First-principles data

| Formula | Case | Method | Remark | Result |
|---|---|---|---|---|
| zero-bias junction of w-Al₀.₈₆B₀.₁₄N(0001) with N-terminated VN(111) on both sides | 8 cation planes thick, ordered alloy with zigzag chains of the rarer cation, rock-salt VN strained to fit the film, single domain, at the interface that the polarization points away from | r2SCAN+rVV10 | not checked against measurements; an electrode reconstructed; an interface reacted | film–electrode spacing, measured from the outermost cations to the first electrode plane 3.08 angstrom; corrugation of the electrode plane nearest the film 0.53 angstrom; areal charge density σ of the nearer electrode half from Bader analysis 2.76 e/nm²; Bader atomic charge averaged over the film's outermost N atoms -2.10 e; maximum N–cation rumpling at the film's termination (positive for N outward) 0.76 angstrom |
| MFM capacitor at V = 0 (film: Pca21 Hf₀.₅Zr₀.₅O₂ (111), both electrodes: Ru (0001)) | 6 cation planes thick, ordered alloy, hcp Ru strained to fit the film, abrupt single-domain model, polarization counted from cubic fluorite, with Ta in place of the metal of the electrode's first plane at its top interface, polarized toward the top interface, at the interface that the polarization points toward | r2SCAN+rVV10 | not checked against measurements; the film became distorted at an interface | film–electrode spacing, measured from the outermost cations to the first electrode plane 2.74 angstrom; corrugation of the electrode plane nearest the film 0.55 angstrom; areal charge density σ of the nearer electrode half from Bader analysis 2.10 e/nm²; Bader atomic charge averaged over the film's outermost O atoms -1.37 e; maximum O–cation rumpling at the film's termination (positive for O outward) 1.28 angstrom |
| a shorted capacitor of polar (Pca21) Hf0.5Zr0.5O2 (111) between Ir(111) electrodes | 6 cation planes thick, ordered alloy, fcc Ir strained to fit the film, abrupt single-domain model, polarization counted from cubic fluorite, with 1/2 H added for each outermost cation at its top interface, polarized away from the top interface, at the interface that the polarization points toward | r2SCAN+rVV10 | not checked against measurements | film–electrode spacing, measured from the outermost cations to the first electrode plane 2.77 angstrom; corrugation of the electrode plane nearest the film 0.15 angstrom; areal charge density σ of the nearer electrode half from Bader analysis -1.35 e/nm²; Bader atomic charge averaged over the film's outermost O atoms -1.24 e; maximum O–cation rumpling at the film's termination (positive for O outward) 0.79 angstrom |
| a shorted capacitor of polar (Pca21) Hf0.5Zr0.5O2 (001) between O-ended IrO2(100) electrodes | 8 cation planes thick, ordered alloy, rutile IrO2 strained to fit the film, abrupt single-domain model, polarization counted from cubic fluorite, with 1/2 O removed for each outermost cation at its top interface, polarized away from the top interface, at the interface that the polarization points away from | r2SCAN+rVV10 | not checked against measurements; the film reconstructed here | film–electrode spacing, measured from the outermost cations to the first electrode plane 1.49 angstrom; corrugation of the electrode plane nearest the film 0.23 angstrom; areal charge density σ of the nearer electrode half from Bader analysis -3.55 e/nm²; Bader atomic charge averaged over the film's outermost O atoms -1.14 e; maximum O–cation rumpling at the film's termination (positive for O outward) 1.05 angstrom |
| shorted Hf₀.₅Zr₀.₅O₂ FeCAP (Pca21 phase, (001) orientation) with RuAl(110) on both sides | 8 cation planes thick, ordered alloy, CsCl-type RuAl strained to fit the film, abrupt single-domain model, polarization counted from cubic fluorite, with 1/2 O added for each outermost cation at its top interface, polarized toward the top interface, at the interface that the polarization points away from | r2SCAN+rVV10 | not checked against measurements | film–electrode spacing, measured from the outermost cations to the first electrode plane 2.72 angstrom; corrugation of the electrode plane nearest the film 0.26 angstrom; areal charge density σ of the nearer electrode half from Bader analysis 3.94 e/nm²; Bader atomic charge averaged over the film's outermost O atoms -1.39 e; maximum O–cation rumpling at the film's termination (positive for O outward) 1.56 angstrom |
| MFM capacitor at V = 0 (film: Pca21 Hf₀.₅Zr₀.₅O₂ (001), both electrodes: Mo (110)) | 8 cation planes thick, ordered alloy, bcc Mo strained to fit the film, abrupt single-domain model, polarization counted from cubic fluorite, with Ta in place of the metal of the electrode's first plane at its top interface, polarized toward the top interface, at the interface that the polarization points away from | r2SCAN+rVV10 | not checked against measurements | film–electrode spacing, measured from the outermost cations to the first electrode plane 2.78 angstrom; corrugation of the electrode plane nearest the film 0.29 angstrom; areal charge density σ of the nearer electrode half from Bader analysis 2.94 e/nm²; Bader atomic charge averaged over the film's outermost O atoms -1.24 e; maximum O–cation rumpling at the film's termination (positive for O outward) 1.47 angstrom |
| wurtzite-structured Ga₀.₆₇Sc₀.₃₃N(0001) thin film with titanium-terminated TiB₂(0001) top and bottom electrodes shorted together | 8 cation planes thick, ordered alloy with zigzag chains of the rarer cation, AlB2-type TiB2 strained to fit the film, single domain, at the interface that the polarization points toward | r2SCAN+rVV10 | not checked against measurements; the electrode is strained by up to 5.3%; an interface reacted; the film reconstructed here | film–electrode spacing, measured from the outermost cations to the first electrode plane 2.51 angstrom; corrugation of the electrode plane nearest the film 0.03 angstrom; areal charge density σ of the nearer electrode half from Bader analysis 10.76 e/nm²; Bader atomic charge averaged over the film's outermost N atoms -1.65 e; maximum N–cation rumpling at the film's termination (positive for N outward) 1.26 angstrom |
| Mo(110)/w-Al₀.₆₇Sc₀.₃₃N(0001)/Mo(110) capacitor in short circuit | 8 cation planes thick, ordered alloy with zigzag chains of the rarer cation, bcc Mo strained to fit the film, abrupt single-domain model, with 1/3 N added for each outermost cation at its top interface, polarized away from the top interface, at the interface that the polarization points away from | r2SCAN+rVV10 | not checked against measurements; an electrode reconstructed | film–electrode spacing, measured from the outermost cations to the first electrode plane 2.57 angstrom; corrugation of the electrode plane nearest the film 0.53 angstrom; areal charge density σ of the nearer electrode half from Bader analysis 7.71 e/nm²; Bader atomic charge averaged over the film's outermost N atoms -1.82 e; maximum N–cation rumpling at the film's termination (positive for N outward) 3.70 angstrom |